Calculated properties

| Crystal | Case | Theory | Remark | E_seg at the most stable site, relative to a bulk TiSi2 interstitial site (negative = bound) [eV] |
|---|---|---|---|---|
| interstitial B at the coincidence interface of C54 TiSi2(001) with N-terminated wurtzite AlN(000-1) | one solute atom per 0.79 nm², matched at 4:9 surface cells, rotated by 0.1°, AlN strained by 2.5% and 1.9%, with a the shortest axis and c the longest | DFT-PBEsol | not checked against measurements; an idealized interface, with no sites tried inside the AlN | -1.78 |